Q: What does a collision-limit estimate on ωB97M(2)//PBE0-D3(BJ) with Lindemann falloff give for the gas-phase reaction Al(N(CH3)2)(C2H5)2 → Al(N(CH3)2)(C2H5) + C2H5 (remark: not checked against measurements)?
A: The log10 of an upper bound on the rate constant in s⁻¹ (300 °C, in 100 Pa of N2) is -10.2.

Task: estimate the a collision-limit estimate on ωB97M(2)//PBE0-D3(BJ) with Lindemann falloff result for the gas-phase reaction Al(CH3O)I2 → Al(CH3O)I + I (remark: not checked against measurements).
Answer: log10 of an upper bound on the rate constant in s⁻¹ (300 °C, in 100 Pa of N2) -13.8

Q: What does a collision-limit estimate on r²SCAN-D4//PBE0-D3(BJ) with Lindemann falloff give for the gas-phase reaction RuCl2(CO)3 → RuCl(CO)3 + Cl (remark: not checked against measurements)?
A: The log10 of an upper bound on the rate constant in s⁻¹ (300 °C, in 100 Pa of N2) is -11.3.

Q: What does a collision-limit estimate on CCSD(T)//PBE0-D3(BJ) with Lindemann falloff give for the gas-phase reaction Al(N(CH3)2)2(EtCp) → Al(cyclo[C(CH2)CHCHCHCH])(N(CH3)2)2 + CH3 (remark: not checked against measurements)?
A: The log10 of an upper bound on the rate constant in s⁻¹ (300 °C, in 100 Pa of N2) is -9.4.

Q: What does a collision-limit estimate on ωB97M-V//PBE0-D3(BJ) with Lindemann falloff give for the gas-phase reaction CHCOH → CHCO + H (remark: not checked against measurements)?
A: The log10 of an upper bound on the rate constant in s⁻¹ (300 °C, in 100 Pa of N2) is -13.5.

Q: What does a collision-limit estimate on r²SCAN-D4//PBE0-D3(BJ) with Lindemann falloff give for the gas-phase reaction Rh(acac)3 → Rh(acac)2 + acac (acac: acetylacetonate) (remark: not checked against measurements)?
A: The log10 of an upper bound on the rate constant in s⁻¹ (300 °C, in 100 Pa of N2) is -5.9.

Q: What does a collision-limit estimate on r²SCAN-D4//PBE0-D3(BJ) with Lindemann falloff give for the gas-phase reaction ScCl3 → ScCl2 + Cl (remark: not checked against measurements)?
A: The log10 of an upper bound on the rate constant in s⁻¹ (300 °C, in 100 Pa of N2) is -31.6.

Task: estimate the a collision-limit estimate on ωB97M-V//PBE0-D3(BJ) with Lindemann falloff result for the gas-phase reaction PhMe → cyclo[C(CH2)CHCHCHCHCH] + H (remark: not checked against measurements).
Answer: log10 of an upper bound on the rate constant in s⁻¹ (300 °C, in 100 Pa of N2) -18.2

Q: What does a collision-limit estimate on PBE0-D3(BJ) with Lindemann falloff give for the gas-phase reaction MoO2I → MoOI + O (remark: not checked against measurements)?
A: The log10 of an upper bound on the rate constant in s⁻¹ (300 °C, in 100 Pa of N2) is -39.2.

Task: estimate the a collision-limit estimate on ωB97M-V//PBE0-D3(BJ) with Lindemann falloff result for the gas-phase reaction CH2NCCH → CH2N + CHC (remark: not checked against measurements).
Answer: log10 of an upper bound on the rate constant in s⁻¹ (300 °C, in 100 Pa of N2) -23.8

Task: estimate the a collision-limit estimate on r²SCAN-D4//PBE0-D3(BJ) with Lindemann falloff result for the gas-phase reaction WOF2 → WF2 + O (remark: not checked against measurements; the program warned about an electronic state; spin-orbit coupling is treated only roughly; a ground state's spin is unsure).
Answer: log10 of an upper bound on the rate constant in s⁻¹ (300 °C, in 100 Pa of N2) -56.3

Q: What does a collision-limit estimate on PBE0-D3(BJ) with Lindemann falloff give for the gas-phase reaction Co(EtCp)2 → Co(cyclo[C(CH2)CHCHCHCH])(EtCp) + CH3 (remark: not checked against measurements; a ground state's spin is unsure)?
A: The log10 of an upper bound on the rate constant in s⁻¹ (300 °C, in 100 Pa of N2) is -7.0.

Q: What does a collision-limit estimate on ωB97M-V//PBE0-D3(BJ) with Lindemann falloff give for the gas-phase reaction CH3NCH2 → CH2N + CH3 (remark: not checked against measurements)?
A: The log10 of an upper bound on the rate constant in s⁻¹ (300 °C, in 100 Pa of N2) is -11.3.

Task: estimate the a collision-limit estimate on CCSD(T)//PBE0-D3(BJ) with Lindemann falloff result for the gas-phase reaction CH3C(CH2)NC(CH3)NCCH2 → CH3C(CH2)NCCH3 + CH2CN (remark: not checked against measurements).
Answer: log10 of an upper bound on the rate constant in s⁻¹ (300 °C, in 100 Pa of N2) -1.1

Task: estimate the a collision-limit estimate on CCSD(T)//PBE0-D3(BJ) with Lindemann falloff result for the gas-phase reaction CH2CHCHCCCH2 → CH2CHCCCCH2 + H (remark: not checked against measurements).
Answer: log10 of an upper bound on the rate constant in s⁻¹ (300 °C, in 100 Pa of N2) -16.8

Q: What does a collision-limit estimate on ωB97M-V//PBE0-D3(BJ) with Lindemann falloff give for the gas-phase reaction Al(CH3CH(CH2)CH3)2(iPr-amd) → Al(CH3CH(CH3)NC(CH3)NCHCH3)(CH3CH(CH2)CH3)2 + CH3 (iPr-amd: N,N'-diisopropylacetamidinate) (remark: not checked against measurements)?
A: The log10 of an upper bound on the rate constant in s⁻¹ (300 °C, in 100 Pa of N2) is -9.9.

Q: What does transition-state theory on ωB97M-V//PBE0-D3(BJ) with Lindemann falloff give for the gas-phase reaction Rh(acac)(cod) → Rh(CH3)(cod) + CH3C(O)CHCO (acac: acetylacetonate, cod: 1,5-cyclooctadiene) (remark: this method missed its lab check on main-group rates; the saddle lies below the separated products; a bond opens before this saddle, over an unknown barrier)?
A: The log10 of an upper bound on the rate constant in s⁻¹ (300 °C, in 100 Pa of N2) is -6.2.

Q: What does a collision-limit estimate on ωB97M(2)//PBE0-D3(BJ) with Lindemann falloff give for the gas-phase reaction WOBr2 → WOBr + Br (remark: not checked against measurements; a ground state's spin is unsure)?
A: The log10 of an upper bound on the rate constant in s⁻¹ (300 °C, in 100 Pa of N2) is -22.1.

Q: What does a collision-limit estimate on ωB97M(2)//PBE0-D3(BJ) with Lindemann falloff give for the gas-phase reaction Ru(CH2CHCHCH2)(CO)3 → Ru(CO)3 + CH2CHCHCH2 (remark: not checked against measurements)?
A: The log10 of an upper bound on the rate constant in s⁻¹ (300 °C, in 100 Pa of N2) is -7.1.

Task: estimate the a collision-limit estimate on CCSD(T)//PBE0-D3(BJ) with Lindemann falloff result for the gas-phase reaction WH2Cp2 → WH2Cp + Cp (remark: not checked against measurements; a ground state's spin is unsure; the products need a change of spin).
Answer: log10 of an upper bound on the rate constant in s⁻¹ (300 °C, in 100 Pa of N2) -27.8

Q: What does a collision-limit estimate on r²SCAN-D4//PBE0-D3(BJ) with Lindemann falloff give for the gas-phase reaction Al(CH3CH(CH2)CH3)F2 → Al(CH3CH(CH2)CH3)F + F (remark: not checked against measurements)?
A: The log10 of an upper bound on the rate constant in s⁻¹ (300 °C, in 100 Pa of N2) is -41.5.

Q: What does a collision-limit estimate on PBE0-D3(BJ) with Lindemann falloff give for the gas-phase reaction WOBr2 → WBr2 + O (remark: not checked against measurements; a ground state's spin is unsure)?
A: The log10 of an upper bound on the rate constant in s⁻¹ (300 °C, in 100 Pa of N2) is -50.1.

Q: What does a collision-limit estimate on r²SCAN-D4//PBE0-D3(BJ) with Lindemann falloff give for the gas-phase reaction WOCl → WO + Cl (remark: not checked against measurements; spin-orbit coupling is treated only roughly; a ground state's spin is unsure)?
A: The log10 of an upper bound on the rate constant in s⁻¹ (300 °C, in 100 Pa of N2) is -34.3.

Task: estimate the a collision-limit estimate on ωB97M(2)//PBE0-D3(BJ) with Lindemann falloff result for the gas-phase reaction Zn(C2H5)Br → ZnBr + C2H5 (remark: not checked against measurements).
Answer: log10 of an upper bound on the rate constant in s⁻¹ (300 °C, in 100 Pa of N2) -8.4

Task: estimate the a collision-limit estimate on CCSD(T)//PBE0-D3(BJ) with Lindemann falloff result for the gas-phase reaction Mo((CH3)3CN)2Cl2 → Mo(CH3C(CH3)N)((CH3)3CN)Cl2 + CH3 (remark: not checked against measurements).
Answer: log10 of an upper bound on the rate constant in s⁻¹ (300 °C, in 100 Pa of N2) -4.7

Q: What does a collision-limit estimate on ωB97M(2)//PBE0-D3(BJ) with Lindemann falloff give for the gas-phase reaction CH3CHCHCCH → CH3CHCCCH + H (remark: not checked against measurements)?
A: The log10 of an upper bound on the rate constant in s⁻¹ (300 °C, in 100 Pa of N2) is -22.0.

Task: estimate the a collision-limit estimate on PBE0-D3(BJ) with Lindemann falloff result for the gas-phase reaction Ir(acac)3 → Ir(acac)2 + acac (acac: acetylacetonate) (remark: not checked against measurements).
Answer: log10 of an upper bound on the rate constant in s⁻¹ (300 °C, in 100 Pa of N2) -5.6

Q: What does a collision-limit estimate on r²SCAN-D4//PBE0-D3(BJ) with Lindemann falloff give for the gas-phase reaction MoOF3 → MoF3 + O (remark: not checked against measurements)?
A: The log10 of an upper bound on the rate constant in s⁻¹ (300 °C, in 100 Pa of N2) is -38.9.

Task: estimate the a collision-limit estimate on CCSD(T)//PBE0-D3(BJ) with Lindemann falloff result for the gas-phase reaction Zn(C2H5)F → Zn(C2H5) + F (remark: not checked against measurements).
Answer: log10 of an upper bound on the rate constant in s⁻¹ (300 °C, in 100 Pa of N2) -32.1

Task: estimate the a collision-limit estimate on r²SCAN-D4//PBE0-D3(BJ) with Lindemann falloff result for the gas-phase reaction IrF6 → IrF5 + F (remark: not checked against measurements).
Answer: log10 of an upper bound on the rate constant in s⁻¹ (300 °C, in 100 Pa of N2) -14.2

Q: What does a collision-limit estimate on ωB97M(2)//PBE0-D3(BJ) with Lindemann falloff give for the gas-phase reaction W(C6H6)2 → W(C6H6) + C6H6 (remark: not checked against measurements; far from the other functionals; a ground state's spin is unsure; the products need a change of spin)?
A: The log10 of an upper bound on the rate constant in s⁻¹ (300 °C, in 100 Pa of N2) is -18.9.

Task: estimate the a collision-limit estimate on r²SCAN-D4//PBE0-D3(BJ) with Lindemann falloff result for the gas-phase reaction HiPr-amd → CH3CH(CH3)NHC(CH3)N + CH3CHCH3 (HiPr-amd: N,N'-diisopropylacetamidine) (remark: not checked against measurements).
Answer: log10 of an upper bound on the rate constant in s⁻¹ (300 °C, in 100 Pa of N2) -5.3